Simulation summary

hydroxylated α-cristobalite SiO2(101) with 4.9 single silanols per nm², reaction O-H* + SiMe3Cl + H2O → O-SiMe3* + HCl + H2O (first ligand exchange), slab model with a 1.63 nm² lateral cell / RPBE//r2SCAN+rVV10 (remark: not checked against measurements) / coadsorption energy of the two molecules prior to reaction (negative when bound): -0.21 eV / overall reaction energy, from separated reactants to separated products: 0.18 eV / reaction energy ΔE, separated reactants → separated products, at the most favorable site found: 0.18 eV / reaction energy ΔE, separated reactants → adsorbed products (before desorption): 0.18 eV / combined desorption energy of both gas-phase products: -0.01 eV